## vacancy-compensated Sc-doped Pca2₁ Hf$_{0.5}$Zr$_{0.5}$O$_{2}$, Sc on 6.25% of cation sites and vacancies on 1.56% of O sites, (111) epitaxial film, -2% biaxial strain, alloy modeled by one Hf$_{15}$Zr$_{15}$Sc$_{2}$O$_{63}$ SQS
r2SCAN+rVV10 results
effective coordination number around Sc: 6.3
mean bond length of scandium atoms: 2.123 Å
effective coordination number around Hf: 6.7
mean bond length of hafnium atoms: 2.115 Å
effective coordination number around Zr: 6.7
mean bond length of zirconium atoms: 2.128 Å

## antipolar Pbca-Hf$_{0.5}$Zr$_{0.5}$O$_{2}$ with 18.8% of the host cations replaced by scandium and 4.69% of the oxygen sites left vacant to compensate, zero external stress, random alloy modelled by one Hf$_{13}$Zr$_{13}$Sc$_{6}$O$_{61}$ SQS
r2SCAN+rVV10 results
effective coordination number around Sc: 6.2
mean bond length of scandium atoms: 2.157 Å
effective coordination number around Hf: 6.6
mean bond length of hafnium atoms: 2.124 Å
effective coordination number around Zr: 6.6
mean bond length of zirconium atoms: 2.132 Å

## tetragonal (P42/nmc) ZrO2 with Sc on 6.25% of the cation sites, compensating vacancies on 1.56% of the O sites and uncompensated vacancies on 3.12% of the O sites, stress-free, one quasi-random Zr30Sc2O61 cell
r2SCAN+rVV10 results
effective coordination number around Sc: 6.3
mean bond length of scandium atoms: 2.149 Å
effective coordination number around Zr: 6.5
mean bond length of zirconium atoms: 2.155 Å
effective coordination number around O: 3.4
mean bond length of oxygen atoms: 2.154 Å

## Sc-substituted rutile TiO$_{2}$ (8-f.u. supercell, 2 Sc_Ti, 1 oxygen vacancy), min-energy config. found, (001) film, +2% biaxial strain, SG Imm2
r2SCAN+rVV10 results
remark: not checked against measurements
effective number of nearest neighbors around Sc: 5.9
largest deviation of Sc from its ideal lattice site: 0.12 Å
largest deviation of O from its ideal lattice site: 0.15 Å

## tetragonal (P42/nmc) Hf0.5Zr0.5O2 with Sc on 3.12% of the cation sites and P on 3.12% of the cation sites, stress-free, one quasi-random Hf15Zr15ScPO64 cell
r2SCAN+rVV10 results
effective coordination number around Sc: 6.7
mean bond length of scandium atoms: 2.172 Å
effective coordination number around Hf: 6.5
mean bond length of hafnium atoms: 2.132 Å
effective coordination number around Zr: 6.6
mean bond length of zirconium atoms: 2.145 Å

## perovskite CaTiO3 with 2 Sc for Ti and 1 O vacancy in 8 formula units, lowest arrangement found, stress-free, space group P1
r2SCAN+rVV10 results
remark: not checked against measurements
effective number of nearest neighbors around Sc: 5.8
largest deviation of Sc from its ideal lattice site: 0.20 Å
avg. bond distance for Ti: 1.924 Å
length of the shortest bond to any titanium atom: 1.853 Å
effective number of nearest neighbors around Ti: 5.4
largest deviation of Ti from its ideal lattice site: 0.25 Å

## Sc/F co-doped o-HfO$_{2}$ (nonpolar Pbcn, Sc on 6.25% of cation sites, F on 3.12% of anion sites), zero external stress, random alloy modelled by one Hf$_{30}$Sc$_{2}$O$_{62}$F$_{2}$ SQS
r2SCAN+rVV10 results
effective coordination number around Sc: 5.9
mean bond length of scandium atoms: 2.093 Å
effective coordination number around Hf: 5.8
mean bond length of hafnium atoms: 2.079 Å
effective coordination number around O: 2.9
mean bond length of oxygen atoms: 2.077 Å

## antipolar orthorhombic (Pbca) Hf0.5Zr0.5O2 with Y on 6.25% of the cation sites, Sc on 6.25% of the cation sites and compensating vacancies on 3.12% of the O sites, stress-free, one quasi-random Hf14Zr14Y2Sc2O62 cell
r2SCAN+rVV10 results
effective coordination number around Sc: 6.3
mean bond length of scandium atoms: 2.139 Å
effective coordination number around O: 3.4
mean bond length of oxygen atoms: 2.139 Å

## antipolar Pbca-ZrO$_{2}$ with 6.25% of the host cations replaced by scandium and 1.56% of the oxygen sites left vacant to compensate, ε$_{xx}$ = ε$_{yy}$ = +1% referred to the polar phase's (111) plane, this phase's own lowest-energy orientation, one SQS realization, Zr$_{30}$Sc$_{2}$O$_{63}$
r2SCAN+rVV10 results
effective coordination number around Sc: 6.3
mean bond length of scandium atoms: 2.153 Å
effective coordination number around Zr: 6.7
mean bond length of zirconium atoms: 2.153 Å
effective coordination number around O: 3.4
mean bond length of oxygen atoms: 2.152 Å

## Sc/F co-doped o-ZrO$_{2}$ (nonpolar Pbcn, Sc on 12.5% of cation sites, F on 6.25% of anion sites), zero external stress, random alloy modelled by one Zr$_{28}$Sc$_{4}$O$_{60}$F$_{4}$ SQS
r2SCAN+rVV10 results
effective coordination number around Sc: 5.9
mean bond length of scandium atoms: 2.093 Å
effective coordination number around Zr: 5.7
mean bond length of zirconium atoms: 2.092 Å
effective coordination number around O: 2.9
mean bond length of oxygen atoms: 2.088 Å

## monoclinic (P21/c) Hf0.5Zr0.5O2 with Sc on 12.5% of the cation sites and compensating vacancies on 3.12% of the O sites, clamped to the polar phase's (001) plane at +2% biaxial strain, in its own lowest orientation, one quasi-random Hf14Zr14Sc4O62 cell
r2SCAN+rVV10 results
effective coordination number around Sc: 6.1
mean bond length of scandium atoms: 2.120 Å
effective coordination number around Hf: 6.5
mean bond length of hafnium atoms: 2.118 Å
effective coordination number around Zr: 6.5
mean bond length of zirconium atoms: 2.134 Å

## perovskite-type LaScO$_{3}$, pseudomorphic (111) layer, equibiaxial strain +2%, crystal symmetry P21/c
r2SCAN+rVV10 results
remark: not checked against measurements
effective number of nearest neighbors around Sc: 6
largest deviation of Sc from its ideal lattice site: 0.00 Å
largest deviation of O from its ideal lattice site: 0.59 Å

## tetragonal (P42/nmc) HfO2 with Sc on 6.25% of the cation sites, compensating vacancies on 1.56% of the O sites and uncompensated vacancies on 3.12% of the O sites, stress-free, one quasi-random Hf30Sc2O61 cell
r2SCAN+rVV10 results
remark: the tetragonal cell is distorted, and is tetragonal only on average
effective coordination number around Sc: 5.6
mean bond length of scandium atoms: 2.172 Å
effective coordination number around Hf: 6.5
mean bond length of hafnium atoms: 2.131 Å
effective coordination number around O: 3.4
mean bond length of oxygen atoms: 2.134 Å

## P42/nmc-phase ZrO$_{2}$ whose cation sites are 3.12% Sc and whose anion sites are 1.56% F, zero external stress, random alloy modelled by one Zr$_{31}$ScO$_{63}$F SQS
r2SCAN+rVV10 results
effective coordination number around Sc: 6.1
mean bond length of scandium atoms: 2.131 Å
effective coordination number around Zr: 6.7
mean bond length of zirconium atoms: 2.155 Å
effective coordination number around O: 3.3
mean bond length of oxygen atoms: 2.154 Å

## tetragonal (P42/nmc) ZrO2 with Sc on 3.12% of the cation sites and V on 3.12% of the cation sites, stress-free, one quasi-random Zr30ScVO64 cell
r2SCAN+rVV10 results
effective coordination number around Sc: 6.7
mean bond length of scandium atoms: 2.176 Å
effective coordination number around Zr: 6.7
mean bond length of zirconium atoms: 2.152 Å
effective coordination number around V: 4.0
mean bond length of vanadium atoms: 1.741 Å